| Formula | Symmetry | Method | Formation energy from the elements [eV atom⁻¹] |
|---|---|---|---|
| Mg6RhAg | I4/mmm, no. 139 | r2SCAN | -0.2 |
| CaTiAs | P4/nmm, no. 129 | r2SCAN | -1.0 |
| Zr2Co3 | Cmce, no. 64 | r2SCAN | -0.2 |
| Na2LaIrH8 | P-3m1, no. 164 | r2SCAN | -0.5 |
| CrPt2Cu | I4/mmm, no. 139 | r2SCAN | -0.3 |
| PtIn2 | C2/m, no. 12 | r2SCAN | -0.5 |
| Na2TcF6 | P-3m1, no. 164 | r2SCAN | -2.7 |
| C14H40N12O12Pt2 | P-1 | r²SCAN+rVV10 | -0.3 |